{"formula": "NaGaUCl6", "sg": "P-31c", "xc": "r²SCAN+U", "calculated energy gap [eV]": 1.6}
{"formula": "SrCaMg2Sn2", "sg": "P3m1", "xc": "HSE06 hybrid DFT", "calculated energy gap [eV]": 0.0}
{"formula": "VSbO2Cl", "sg": "P21/m", "xc": "HSE06 hybrid DFT", "calculated energy gap [eV]": 2.2}
{"formula": "CaZr2IrO8", "sg": "Cmmm", "xc": "r2SCAN meta-GGA", "calculated energy gap [eV]": 0.6}
{"formula": "NaSc(SO4)2", "sg": "C2/m", "xc": "r2SCAN meta-GGA", "calculated energy gap [eV]": 4.7}
{"formula": "BaTb2S4", "sg": "Pnma", "xc": "HSE06 hybrid DFT", "remark": "4f levels left out", "calculated energy gap [eV]": 2.6}
{"formula": "SrNi3In2", "sg": "P6/mmm", "xc": "r2SCAN meta-GGA", "calculated energy gap [eV]": 0.0}
{"formula": "Li4CuH5", "sg": "R-3m", "xc": "HSE06 hybrid DFT", "calculated energy gap [eV]": 2.0}
{"formula": "tin ditelluride (SnTe2)", "sg": "Ibam", "xc": "HSE06 hybrid DFT", "calculated energy gap [eV]": 0.6}
{"formula": "Sb(HF2)F4", "sg": "C2/m", "xc": "HSE06 hybrid DFT", "calculated energy gap [eV]": 6.8}
{"formula": "Li3Hg2PtO6", "sg": "C2/m", "xc": "HSE06 hybrid DFT", "calculated energy gap [eV]": 0.0}
{"formula": "ZnSeO4", "sg": "I-4", "xc": "HSE06 hybrid DFT", "calculated energy gap [eV]": 5.3}
{"formula": "Th4NpS10", "sg": "I4/m", "xc": "r2SCAN meta-GGA", "calculated energy gap [eV]": 1.4}
{"formula": "LaTiSn", "sg": "P4/nmm", "xc": "r2SCAN meta-GGA", "calculated energy gap [eV]": 0.0}
{"formula": "Sr2FeAlO6", "sg": "Fm-3m", "xc": "HSE06 hybrid DFT", "calculated energy gap [eV]": 0.8}
{"formula": "Ba4Bi2O", "sg": "I4/mmm", "xc": "GW (G0W0 from r²SCAN)", "calculated energy gap [eV]": 1.4}